- [Ru(C₂H₆O₂)(H₂O)₄]3+ (solvent: water), octahedral, doublet, ligand bound by 2 alcohol OH, protonated at coordinated alcohol O ×2; ligand, in any protonation state: ethylene glycol: B3LYP-D4/C-PCM with no outer waters shortest bond length from Ru to the ligand's alcohol OH 2.033 Å, longest bond length from Ru to the ligand's alcohol OH 2.078 Å, shortest bond length from Ru to water 2.022 Å, longest bond length from Ru to water 2.080 Å